According to r2SCAN, a Pd_Ge center (next to 3 Co and 6 Ti) in TiCoGe (P31m) (substitution level 1/9) (remark: doubtful: the reference from which the result counts may be unsound) has a change in volume per atom of 1.433 %.

At the PBEsol level, the (11-20) facet of Sc₄InC₂S (P-6m2) (5.0-Å-thick slab) shows a surface energy of 1.73 J/m².

At the PBEsol level, ScMo₂Al₄ (I4/mmm) shows a lowest optical phonon at the zone centre (negative if imaginary) of 138.2 cm⁻¹.

At the PBEsol+DMFT level, a Bi_Si center (next to 2 Co, 2 Ni and 1 Si) in Hf₂CoNi₃Si₄ (P-4m2) (x_Bi = 25%) shows a largest lasting moment of a d shell in the paramagnet of 0.327 μB and a largest instantaneous moment of a d shell of 1.386 μB.

At the PBEsol level, CaAl₂Se₄ (I422) (remark: without LO-TO splitting) shows a top optical phonon of 414 cm⁻¹.

According to r2SCAN+SOC, the (11-20) facet of Hf₄GePN₂ (P-6m2) (8.2-Å-thick slab) has a theoretical band gap of 0.00 eV.

According to optB88-vdW, the (311) facet of L12 TaCo₃ (Pm-3m) (4.3-Å-thick slab) has a work function of 4.40 eV.

At the LDA level, the (010) facet of ordered GaP₀.₂As₀.₆Sb₀.₂ (Imm2) (8.1-Å-thick slab) shows an ionization potential of 4.79 eV.